Calculated properties

[HSE06] interstitial H near the interface of Si3N4 on the polar faces of Al0.25Ga0.75N, 1.7 Å into the amorphous Si3N4 from interface 1, the metal face, (0001), of Al0.25Ga0.75N against Si3N4, bonded to 1 N at charge +1, bonded to 1 Ga at charge -1 (remark: one site in one model; a metastable level; the defect moves or rebonds away from this site; the H stays a proton, with its electrons on the stack's own atoms; this method missed its lab check): defect transition level (+1/0) above EV of Al0.25Ga0.75N = 3.54 eV, distance below the Al0.25Ga0.75N CBM of the Fermi level at which charge states +1 and 0 have equal formation energy = 0.18 eV, ε(+1/0) − E_VBM, a-Si3N4 = 2.88 eV, thermodynamic transition level (+1/0), energy below the conduction band minimum of amorphous Si3N4 = 1.57 eV
[HSE06-D3(BJ)//r2SCAN+rVV10] HfF4(100), reaction Hf* + 4 F* + 2 CH3SH(g) → Hf vacancy + HfF2(SCH3)2(g) + 2 HF(g) at a top Hf atom (originally bonded to 6 F), 1.52 nm² cell (remark: r2SCAN+rVV10 missed its lab check on which materials etch): ΔE_rxn per atom removed (overall reaction) = 4.91 eV
[r2SCAN on HSE06 geometries] diamond cubic Si (Fd-3m), Ge on Si's site next to interstitial Si, charge -1, spin 1/2, about Cs symmetry, nucleus: Si with 4 Si at 2.35 to 2.37 Å, 5.24 Å from the atom with the most spin, mean of 2 alike (remark: probably depends on the cell's size; sensitive to the k-mesh): net spin within the atom's Voronoi cell = 0.018 electrons
[ωB97M-V//ωB97X-D3(BJ)] S atom loss from gaseous ReS2 to form ReS (remark: not checked against measurements; a ground state's spin is unsure): bond dissociation energy (BDE) at 0 K = 4.99 eV
[B2GP-PLYP-D3(BJ)//ωB97X-D3(BJ)] gas-phase electron-impact dissociative ionization SnOI2 + e⁻ → SnI2⁺ (rearranged) + O + 2e⁻ (remark: not checked against measurements): thermodynamic threshold (T = 0 K) = 11.21 eV
[LDA] polar orthorhombic HfO2 (space group Pca2_1) with 6.25% of the cations replaced by Al and 6.25% by V, cell and ions relaxed to zero stress, single Hf28Al2V2O64 SQS cell, single-domain state, 1 along the long axis, 3 along P measured from the fluorite phase (remark: not checked against measurements): elastic modulus C11 = 337 GPa, elastic modulus C22 = 392 GPa, elastic modulus C33 = 389 GPa, elastic modulus C23 = 132 GPa, elastic modulus C13 = 100 GPa, elastic modulus C12 = 136 GPa
[r²SCAN] C (Fd-3m), under a constant hydrostatic pressure of 4 GPa, in tension along [100], other stresses relaxed, stress and strain counted from the hydrostatic state: volume strain εV in tension at ε = 1% = 0.8 %, volume strain εV in tension at ε = 2.5% = 2.0 %, volume strain εV in tension at ε = 5% = 4.2 %, volume strain εV in tension at ε = 7.5% = 6.5 %, volume strain εV in tension at ε = 10% = 8.8 %, volume strain εV in tension at ε = 12.5% = 11.3 %
[r2SCAN+rVV10] hydroxylated monoclinic ZrO2(-111), with 4.5 bridging OH per nm², bis(ethylcyclopentadienyl)ruthenium adsorbed on a full inhibitor layer of (dimethylamino)trimethylsilane (bound by SiMe3(NMe2) + H* → SiC3H9* + C2H7N; 3.0 per nm²), less one molecule per cell,, 1.33 nm² cell: minimum C(molecule)–Zr(surface) distance = 3.19 Å, height of the precursor Ru atom above the topmost heavy atom of the undisturbed layer = 0.5 Å, q_Bader of the adsorbed molecule = 0.03 e
[HSE06] In3AlAs4 (indium aluminum arsenide) (P-43m), Ru at the Al position, ordered alloy: most positive stable charge state = 1 e, q_min (lowest stable charge state) = 0.00 e
[r²SCAN] amorphous In-Zn-O with In:Zn = 1:3, In atom (bonded to 6 O; 3.66 Å from the defect) at an O vacancy (charge 0; the missing O was bonded to 1 In and 3 Zn; nearest metals Zn at 1.7 Å, Zn at 1.8 Å, In at 2.0 Å, Zn at 2.4 Å and In at 3.3 Å) (remark: such values missed their lab check, which had only other elements; a learned potential made the glass): ¹¹⁵In quadrupole coupling C_Q (eQV_zz/h) = 53 MHz, EFG tensor asymmetry = 0.87
[PBEsol + non-self-consistent spin-orbit coupling on rescaled r2SCAN geometries] Mo3Al (Pm-3n), free-standing 0.43 nm thick (100) film, 3 atomic layers, both faces Al/Mo-terminated, 300 K, current along the more conductive in-plane <100> axis (remark: not checked against measurements; functionals differ widely on its moments): G_ball/W (ΔEF = -0.2 eV) = 5.68 G₀/nm, G_ball/W (ΔEF = -0.1 eV) = 4.58 G₀/nm, G_ball/W (ΔEF = +0.1 eV) = 4.91 G₀/nm, G_ball/W (ΔEF = +0.2 eV) = 4.01 G₀/nm
[scalar-relativistic MP2] isolated Li⁰–I⁰ atom pair, head-on approach along the lowest potential curve found, at the stated c.m. energy (remark: not checked against measurements): closest-approach distance at 1 eV = 1.624 Å, closest-approach distance at 3 eV = 1.537 Å, closest-approach distance at 10 eV = 1.342 Å, closest-approach distance at 30 eV = 1.067 Å, closest-approach distance at 100 eV = 0.772 Å, closest-approach distance at 300 eV = 0.547 Å